The band of the Mo-C stretch of CH2 bonded to C and Mo (one mode per cell) at the reacting site after the step O-MoCl4* + BEt3 → O-MoEtCl3* + BEt2Cl (earlier: MoCl5 binds at O-H and loses Cl as HCl) on low-cristobalite SiO₂(101) (single-silanol coverage: 4.9 nm⁻²) (1.6 nm² supercell) was studied in rev-vdW-DF2 (remark: not checked against measurements; the product may have lower forms), where its infrared intensity per cell for polarization perpendicular to the surface equals 5.0 km/mol.